Simulation summary

[PBE] ordered SrSe0.5S0.5 (P4/mmm, tetragonal), P substituting for Se, 1/8 substitution: substitution energy = 3.1 eV
[LAK] TlIn intermetallic (R-3m, rhombohedral), Ag substituting for Tl, 1/16 substitution (remark: doubtful: it includes the strain energy of another functional's geometry): substitution energy = 0.1 eV
[optB88-vdW] TiSSe, Bi substituting for Se in a sheet, 1 in 12 (remark: doubtful: it includes the strain energy of another functional's geometry): substitution energy = 1.7 eV
[PET-OMAD-S (machine-learned potential)] WS2, Br substituting for S in a sheet, 1 in 24: substitution energy = 1.3 eV
[PBEsol] cesium zinc chloride Cs4ZnCl6 (Im-3m, cubic), S substituting for Cl, 1/18 substitution: substitution energy = 3.2 eV
[PBE] ordered In0.5Ga0.5S0.5Se0.5, Pb substituting for In in a sheet, 1/9 substitution: substitution energy = 1.4 eV
[r²SCAN] ordered Na0.5Li0.5TaO3 (R3, rhombohedral), W substituting for Ta (site 2 of 2), 1/8 substitution (remark: doubtful: it includes the strain energy of another functional's geometry): substitution energy = 3.9 eV
[r²SCAN] γ-Ge3N4, Sb substituting for Ge (4-fold site), 1/12 substitution (remark: doubtful: it includes the strain energy of another functional's geometry): substitution energy = 3.1 eV